When the neutral Mnᵢ defect in CsLiMnTe₂ (I4̄m2, tetragonal) (45-atom simulation cell, with respect to the elemental phases) is calculated with PET-OMat-S (machine-learned potential) (remark: not the ground state), the E_form is 2.06 eV.
When the neutral Se_Te defect in Hg₄Se₃Te (Pmn2₁, orthorhombic) (32-atom simulation cell, with respect to the elemental phases) is calculated with DFT-r2SCAN, the E_form is -0.09 eV.
We ran DFT-HSE06 on a neutral Te interstitial in La8PtAs3Te4 (R-3m) (32-atom cell, from the pure elements) (remark: doubtful: it includes the strain energy of another functional's geometry) and found that its E_form is -1.65 eV.
We ran r2SCAN+D3(BJ) on the neutral V_Ti defect in Ti₃Cu (Pm3̄n, cubic) (32-atom simulation cell, Ti-rich chemical potentials) and found that its E_form is 2.43 eV.